Calculated properties

Nb12CS15 (space group Pm) was studied in hybrid DFT (HSE06), where its computed E_LUMO − E_HOMO equals 0.000 eV.
A neutral selenium vacancy (next to 1 Cd and 3 Zn) in Zn₄CdSe₂Te₃ (space group Cm) (30-atom cell, from the pure elements) was studied in DFT (PBEsol), where its formation energy E_f equals 3.0 eV.
Within AM05, Ag₃Pd₂Mg₄ (space group P-3m1) is found to have an average DOS within approximately ±0.2 eV of the Fermi level of 0.343 states/eV per atom.
Within DFT (r2SCAN), a CoMn₂V(1 1 0) slab (space group Fm-3m) (4.0 Å film) (remark: doubtful) is found to have an avg. NN distance rNN of 2.494 Å, a height difference between the highest and lowest nuclei in the film of 2.396 Å and a shortest interatomic distance d_min of 2.473 Å.
Ga₂Ir₄Sr₄SiGe (space group I4mm) was studied in DFT (r2SCAN), where its volumetric mass density equals 8.065 g/cm^3, its avg. NN distance rNN equals 2.694 Å, its lattice parameter a equals 6.048 Å, its c equals 15.30 Å, its average distance from Ge to its 4 nearest neighbors equals 2.497 Å and its average distance from Si to its 4 nearest neighbors equals 2.391 Å.
Within DFT (PBEsol), a Zr₄YN₄(0 0 1) slab (space group I4/m) (4.5 Å film) is found to have a work function of 2.5 eV.
Within DFT (PBEsol), cobalt replacing chromium in MoTi₂CrN₄ (space group P3m1) (1 in 4) is found to have a substitution energy of 2.1 eV.
Within DFT (r2SCAN), Au₁₆PtPd₃U₄ (space group P-43m) is found to have a net spin moment of 0.5 μ_B/atom.